Ca2Sc3GaB4O14 [R3, no. 146] by HSE -> theoretical energy gap 6.08 eV
CF2OS [P21/c, no. 14], ε_biax = -2.25% in the (010) plane by HSE06+D3 -> theoretical energy gap 4.95 eV
Sr3CaHg4O8 [Pm, no. 6] by vdW-DF2 -> theoretical energy gap 0.64 eV
Ba2Ga3Al4Ge [P-4m2] by HSE03 -> theoretical energy gap 0.00 eV